DFT results

crystal & system & method & remark & result \\
\hline
amorphous SiBCN (hydrogen content 8 at.%, cell composition Si$_{28}$B$_{24}$N$_{54}$C$_{8}$H$_{10}$) & reaction B-N + CH3OH → B-OCH3 + H-N of one molecule with one B-N bond, at one representative 1.43 Å bond, attacked B coordinated to 2 N and 1 C, leaving N coordinated to 2 B and 1 Si at 107° and 120° to that bond & r2SCAN+rVV10 & the glass is a bond-switching model; this glass's gap and easiest reactions may be those of defects & ZPVE contribution to the reactant-complex energy (w.r.t. the infinitely separated molecule and glass) 0.04 eV \\
Si$_{28}$B$_{6}$P$_{4}$O$_{75}$ model of BPSG with three B and two P for every 14 Si & reaction P=O + H2 → P(H)-OH of one molecule with one P=O bond, at one 1.46 Å bond picked for a low transition state, with the attacked P bonded to O at 1.46, O at 1.55, O at 1.57 and O at 1.57 Å, and the double bond's O to 1 P & r2SCAN+rVV10 & the glass is a bond-switching model & ZPVE contribution to the reactant-complex energy (w.r.t. the infinitely separated molecule and glass) 0.14 eV; ΔZPE of reaction (vs. free molecule + bare glass) 0.28 eV \\
a-CaMgSi$_{2}$O$_{6}$ & reaction Si-O + HF → Si-F + H-O of one molecule with one Si-O bond, for cleavage of an individual 1.6 Å Si–O bond chosen for a low-lying transition state, target Si bearing 4 O, departing O shared by 1 Si and 2 Ca at 94° and 134° to that bond & r2SCAN+rVV10 & a learned potential made the glass; other bonds change too & ZPVE contribution to the reactant-complex energy (w.r.t. the infinitely separated molecule and glass) 0.04 eV \\
a-Ta$_{2}$O$_{5}$ & reaction Ta-O + CH3OH → Ta-OCH3 + H-O of one molecule with one Ta-O bond, at one 1.97 Å bond selected for low transition-state and product energies, attacked Ta coordinated by 6 O, leaving O by 2 Ta, Ta–O–Ta angle 171° & r2SCAN+rVV10 & a learned potential made the glass; other bonds change too & ZPVE contribution to the reactant-complex energy (w.r.t. the infinitely separated molecule and glass) 0.14 eV \\